{"formula": "Y3Ni2CuAl3", "sg": "P-62m", "xc": "DFT-PBEsol", "near-Fermi-level density of states (DOS, window half-width ≈ 0.2 eV) [states/eV per atom]": 0.672}
{"formula": "Cu2Al3", "sg": "P-3m1", "case": "+0.8% biaxial strain in the (10-10) plane", "xc": "r2SCAN+D3(BJ)", "near-Fermi-level density of states (DOS, window half-width ≈ 0.2 eV) [states/eV per atom]": 0.223}
{"formula": "MnPtFe6", "sg": "P-6m2", "xc": "PBEsol+SOC", "near-Fermi-level density of states (DOS, window half-width ≈ 0.2 eV) [states/eV per atom]": 1.276, "maximum atom-resolved spin moment [μ_B]": 3.319, "magnitude of the largest atomic orbital magnetic moment [μ_B]": 0.079}
{"formula": "hcp Fe", "sg": "P6_3/mmc", "case": "+1% uniaxial strain along [1-100]", "xc": "DFT-PBEsol", "near-Fermi-level density of states (DOS, window half-width ≈ 0.2 eV) [states/eV per atom]": 1.174, "average electron speed at the Fermi level [10⁵ m/s]": 3.688, "energy difference ΔE with respect to the unstrained lattice [meV atom⁻¹]": 1.628, "applied uniaxial stress (σ > 0 for tension) [GPa]": 5.140}
{"formula": "Cr2Au3Cu", "sg": "P4/mmm", "case": "on the lattice of Cr2Co3Cu", "xc": "DFT-PBEsol", "near-Fermi-level density of states (DOS, window half-width ≈ 0.2 eV) [states/eV per atom]": 0.855, "maximum atom-resolved spin moment [μ_B]": 0.000}
{"formula": "WMoP2As2", "sg": "Cm", "case": "+2.25% biaxial strain in the (010) plane", "xc": "DFT (LDA)", "near-Fermi-level density of states (DOS, window half-width ≈ 0.2 eV) [states/eV per atom]": 0.185}
{"formula": "Cu8Ga", "sg": "I4/mmm", "xc": "DFT-PBEsol", "near-Fermi-level density of states (DOS, window half-width ≈ 0.2 eV) [states/eV per atom]": 0.328, "G_Hill [GPa]": 52.80, "Hill-averaged Young's modulus [GPa]": 142.8, "C11 [GPa]": 257.6, "C12 [GPa]": 84.42, "C13 [GPa]": 142.5}
{"formula": "AlW4", "sg": "I4/m", "xc": "vdW-DF-cx", "near-Fermi-level density of states (DOS, window half-width ≈ 0.2 eV) [states/eV per atom]": 0.480}
{"formula": "CePt2Al3", "sg": "P6/mmm", "case": "on the lattice of CeNi2Al3", "xc": "DFT (LDA)", "near-Fermi-level density of states (DOS, window half-width ≈ 0.2 eV) [states/eV per atom]": 0.771}
{"formula": "Sc5Cu4Al", "sg": "P4/mmm", "case": "+4.5% uniaxial strain along [100]", "xc": "HISS", "near-Fermi-level density of states (DOS, window half-width ≈ 0.2 eV) [states/eV per atom]": 0.496}
{"formula": "CdYPd5AsP", "sg": "P4mm", "xc": "DFT-PBEsol", "near-Fermi-level density of states (DOS, window half-width ≈ 0.2 eV) [states/eV per atom]": 0.284}
{"formula": "Ta3VC4", "sg": "Pm-3m", "case": "-0.8% uniaxial strain along [001]", "xc": "TASK", "near-Fermi-level density of states (DOS, window half-width ≈ 0.2 eV) [states/eV per atom]": 0.420}
{"formula": "K2WF6", "sg": "P-62m", "xc": "mBEEF", "near-Fermi-level density of states (DOS, window half-width ≈ 0.2 eV) [states/eV per atom]": 1.031}
{"formula": "YbAg2P2", "sg": "P-3m1", "case": "on the lattice of YbZn2P2", "xc": "WC", "near-Fermi-level density of states (DOS, window half-width ≈ 0.2 eV) [states/eV per atom]": 0.843}
{"formula": "BaIrPtS6", "sg": "P312", "xc": "DFT-r2SCAN", "near-Fermi-level density of states (DOS, window half-width ≈ 0.2 eV) [states/eV per atom]": 0.900}
{"formula": "CrMnAl", "sg": "I4mm", "xc": "WC", "near-Fermi-level density of states (DOS, window half-width ≈ 0.2 eV) [states/eV per atom]": 0.512, "average electron speed at the Fermi level [10⁵ m/s]": 3.246}